Simulation summary

compound, symmetry, system, theory, remark, result
intermetallic TaCo2, "I4/mmm, #139", at a pressure of 9 GPa, r2SCAN, -, electronic density of states near the Fermi level (within about 0.2 eV) 0.572 states/eV per atom; mean carrier speed at the Fermi energy 3.214 10⁵ m/s; DOS spin polarization near E_F -36.82 %; largest local magnetic moment (spin contribution) 1.546 μB
intermetallic YCd3, "Fm-3m, #225", -, optB88-vdW, -, electronic density of states near the Fermi level (within about 0.2 eV) 0.351 states/eV per atom; mean carrier speed at the Fermi energy 7.996 10⁵ m/s
ordered Sn0.25Ge0.75, "P63mc, #186", +1.5% [0001] uniaxial strain, PBE, -, electronic density of states near the Fermi level (within about 0.2 eV) 0.066 states/eV per atom; strain energy E_s 1.913 meV/atom; uniaxial stress (tension positive) 1.566 GPa
intermetallic Ta2Ru3Al3, "Pmmm, #47", -, PBE, -, electronic density of states near the Fermi level (within about 0.2 eV) 0.474 states/eV per atom
Hf2ZrN2, R-3m, +2.4% biaxial strain in the (10-10) plane, PBEsol, -, electronic density of states near the Fermi level (within about 0.2 eV) 0.407 states/eV per atom
ordered Pt2Si0.5Ge0.5, "P-6m2, #187", -, optB86b-vdW, -, electronic density of states near the Fermi level (within about 0.2 eV) 0.447 states/eV per atom
titanium tungsten oxide (TiWO5), "Amm2, #38", -, PW91, -, electronic density of states near the Fermi level (within about 0.2 eV) 0.090 states/eV per atom
silver aluminium telluride, "P-3m1, #164", +3% biaxial strain parallel to (0001), PBEsol, doubtful, electronic density of states near the Fermi level (within about 0.2 eV) 0.190 states/eV per atom